formula, system, functional, remark, transition level above valence band of Si0.75Ge0.25 (+1/0) [eV]
Si vacancy close to the SiO2/strained Si0.75Ge0.25(110) interface (in-plane lattice constant of Si), "4.5 angstroms inside the Si0.75Ge0.25 from interface 2, at a site with 1 Ge and 3 Si bonds", HISS, one site in one model; one charge is only metastable; a broken-symmetry spin state; the same calculation in HSE06 missed its lab check, -0.09